## amorphous indium gallium zinc oxide with an atomic ratio of In:Ga:Zn = 3:1:1, O atom (bonded to 1 In, 1 Ga and 2 Zn at 1.97 to 2.14 Å), melt-quench model no. 7, without defects
HSE06 on r2SCAN geometries results
remark: such values missed their lab check; a learned potential made the glass
electric quadrupole coupling constant C_Q of the O-17 nucleus: -1.82 MHz

## amorphous indium zinc oxide with an atomic In:Zn ratio of 2:1, O atom (bonded to 3 In; 3.03 Å from the defect) at an O vacancy holding one H (charge +1; as H on metal; the missing O was bonded to 3 In and 1 Zn; nearest metals In at 2.1 Å, Zn at 2.4 Å, In at 2.6 Å, In at 2.7 Å and In at 3.0 Å)
r2SCAN meta-GGA results
remark: such values missed their lab check; a learned potential made the glass; includes a lasting rearrangement of the glass
electric quadrupole coupling constant C_Q of the O-17 nucleus: 5.50 MHz
EFG asymmetry parameter η: 0.16